Simulation summary

formula, symmetry, system, functional, E_strain [meV atom⁻¹], σ_uniaxial (tensile > 0) [GPa]
orthorhombic ordered WGe0.2Si1.8, Imm2, "uniaxial strain ∥ [010]: -3.6%, transverse dimensions constant", PET-OMAD-S (machine-learned potential), 22.31, -15.17